Computed values

When BiSe (P-3m1) is measured, the density is 8.4 g/cm³ (hexagonal). We ran r2SCAN meta-GGA on nevskite (bismuth monoselenide) (P$\bar{3}$m1) and found that its ρ$_{calc}$ is 7.65 g/cc, its E$_{compound}$ − E$_{competing}$ phases is 6 meV atom⁻¹, its energy of cohesion is 2.76 eV/atom and its N(E$_F$) is 0.06 per eV per atom. When RuSbAs (Pmn2$_1$) is calculated with r2SCAN, fully quasi-harmonic, the fully quasi-harmonic mean linear thermal expansivity at T = 300 K computed with r2SCAN is 7.2 ppm/°C. We ran r2SCAN meta-GGA on Al$_2$Th$_3$C$_4$ (P2/m) and found that its ρ$_{calc}$ is 8.78 g/cc, its E$_{compound}$ − E$_{competing}$ phases is 78 meV atom⁻¹, its energy of cohesion is 6.53 eV/atom and its N(E$_F$) is 0.22 per eV per atom. When BiCaO$_2$Cl (I4mm) is calculated with r2SCAN meta-GGA, the total magnetic moment per atom is 0.00 μ_B/atom. We ran r2SCAN meta-GGA on PtMoGe (Pnma) and found that its width of the spectral range with hyperbolic behavior is 0.00 eV, its C* value in CIELAB colour space is 5, its lightness index L* is 76, its a* is 4, its yellowness (b*) is 3 and its smallest principal value of ħω_p is 2.53 eV. We ran r2SCAN meta-GGA on PaYS$_2$ (R$\bar{3}$m) and found that its total magnetic moment per atom is 0.15 μ_B/atom. We ran r2SCAN meta-GGA on Na2Hg (P6/mmm) and found that its ρ$_{calc}$ is 5.36 g/cc, its energy of cohesion is 1.00 eV/atom and its N(E$_F$) is 0.481 per eV per atom. We ran r2SCAN+rVV10 on HgCu$_2$Zr (Fm$\bar{3}$m) and found that its ρ$_{calc}$ is 11.03 g/cc, its E$_{compound}$ − E$_{competing}$ phases is 27 meV atom⁻¹, its energy of cohesion is 3.92 eV/atom and its N(E$_F$) is 0.34 per eV per atom.